With r2SCAN, we obtain for KAmO2(CO3) (P63/mmc) a mean Bader charge (K) of 0.89 e, a mean Bader charge (Am) of 2.38 e, a mean Bader charge (C) of 2.36 e and a mean Bader charge (O) of -1.13 e.
With r2SCAN, we obtain for KTlZrF6 (P-31c) a formation energy of -3.38 eV/atom.
With r2SCAN, we obtain for La5Co2Ni (I4/mcm) a formation energy of 0.00 eV/atom.
Calculations on La3GdO (Pm-3m) with r²SCAN+rVV10 yield a unscreened plasma energy of free electrons of 3.23 eV, a plasmonic quality −ε1/ε2 at 633 nm of 0.66, a sunlight absorbed by an opaque piece of 33 %, a daylight through a 10 nm film of 27 % and a mean interband ε2 from 800 to 2500 nm of 49.
Calculations on Mg6Bi2PN (Fm-3m) with r2SCAN yield a shear modulus of 41.6 GPa, a Young's modulus of 103 GPa, a Poisson ratio of 0.24, a density of 5.07 g/cm³, a hydrostatic bulk modulus of 65.4 GPa and a universal anisotropy index of 0.07.
Calculations on PrNdS2F2 (P4mm) with r2SCAN yield a nearest neighbours (Nd–F) of 2.53 Å, a nearest neighbours (Pr–F) of 2.55 Å and a nearest neighbours (Nd–S) of 2.91 Å.
With r²SCAN+U, we obtain for LiMoO2 (R-3m) an energy above hull of 0.0 meV/atom and a density of 5.51 g/cm³.
Calculations on HoCrBr6 (C2) with HSE06 (remark: 4f moments left out) yield a sizes of the largest moments within atomic spheres (Cr) of 2.93 μB.
Calculations on Ca2Au4Zn3Ge (P-4m2) with r2SCAN yield a field gradient Vzz (Ca) of 0.90 ×10²¹ V/m², a field gradient's asymmetry (Ca) of 0.65, a quadrupole coupling size (Ca) of 0.889 MHz, a highest NQR line (Ca) of 0.182 MHz, a field gradient Vzz (Ge) of -3.39 ×10²¹ V/m² and a field gradient's asymmetry (Ge) of 0.00.
Calculations on SrRh6B4 (P6/mmm) with r2SCAN yield an elastic constant (C11) of 294 GPa, an elastic constant (C12) of 129 GPa, an elastic constant (C13) of 122 GPa, an elastic constant (C33) of 430 GPa and an elastic constant (C44) of 88.8 GPa.
With r²SCAN+rVV10, we obtain for TlICl5 (C2/c) a states at the Fermi level of 0.095 per eV per atom.
Calculations on CaMg3Zn8 (P3m1) with r2SCAN yield an elastic constant (C11) of 119 GPa, an elastic constant (C12) of 51.8 GPa, an elastic constant (C13) of 33.9 GPa, an elastic constant (C33) of 138 GPa, an elastic constant (C44) of 33.7 GPa and an elastic constant (C14) of -2.0 GPa.
Calculations on La3NiSn3Ge2 (P-62m) with r2SCAN yield a field gradient Vzz (La) of 4.98 ×10²¹ V/m², a field gradient's asymmetry (La) of 0.21, a quadrupole coupling size (La) of 24.8 MHz, a highest NQR line (La) of 5.30 MHz, a field gradient Vzz (Ni) of 0.79 ×10²¹ V/m² and a field gradient's asymmetry (Ni) of 0.00.
With r2SCAN, we obtain for Sr3RhN3 (P63/m) a plasma frequency of 1.60 eV, a rms Fermi velocity of 2.02 ×10⁵ m/s, a resistivity times mean free path of 43.8 ×10⁻¹⁶ Ω m², a lowest plasma frequency of 0.74 eV, a highest plasma frequency of 2.57 eV and a resistivity times mean free path along best axis of 17.7 ×10⁻¹⁶ Ω m².
Calculations on V2Pd8Sn (C2/m) with r2SCAN yield a states at Fermi level with spin-orbit coupling of 0.74 per eV per atom.
Calculations on ordered Hf0.5Ti0.5RhSb (Pm) with r2SCAN yield a mean electron effective mass of 0.85 m_e.
Calculations on Ca5Au2N4 (P4/ncc) with r2SCAN yield a formation energy of -0.82 eV/atom.
With r2SCAN, we obtain for Nb4FeC2 (Cmcm) a nearest neighbours (Nb–C) of 2.18 Å and a nearest neighbours (Nb–Fe) of 2.50 Å.
With r²SCAN+rVV10, we obtain for SrRhPdBi2 (P21/m) a states at the Fermi level per eV per atom of its element (Sr 4d) of 0.40, a states at the Fermi level per eV per atom of its element (Rh 4d) of 0.75, a states at the Fermi level per eV per atom of its element (Pd 4d) of 0.33, a states at the Fermi level per eV per atom of its element (Bi 6s) of 0.066 and a states at the Fermi level per eV per atom of its element (Bi 6p) of 0.53.
Calculations on Sn(BF4)2 (C2/m) with r²SCAN+rVV10 yield an electrons per atom (filled shells, Sn 5s) of 1.9, a band centre from the valence band top (filled shells, Sn 5s) of -2.34 eV, an electrons per atom (filled shells, Sn 5p) of 0.6, a band centre from the valence band top (filled shells, Sn 5p) of -4.34 eV, an electrons per atom (filled shells, B 2p) of 0.8 and a band centre from the valence band top (filled shells, B 2p) of -5.64 eV.
Calculations on Sc2CoNi3 (R-3m) with r2SCAN yield a resistivity times mean free path along worst axis of 15.9 ×10⁻¹⁶ Ω m² and a spin polarisation of current of 29 %.
Calculations on Lu2RhIr (Fm-3m) with r2SCAN yield a mean Bader charge (Lu) of 1.59 e, a mean Bader charge (Rh) of -1.27 e and a mean Bader charge (Ir) of -1.91 e.
Calculations on Gd3WO6(BO3) (P63) with r2SCAN yield a field gradient Vzz (B) of 2.74 ×10²¹ V/m², a field gradient's asymmetry (B) of 0.00, a quadrupole coupling size (B) of 2.68 MHz and a highest NQR line (B) of 1.34 MHz.
Calculations on NaTlS2 (R-3m) with r2SCAN yield a calculated least direct gap of 1.22 eV and a calculated band gap with spin-orbit coupling of 1.05 eV.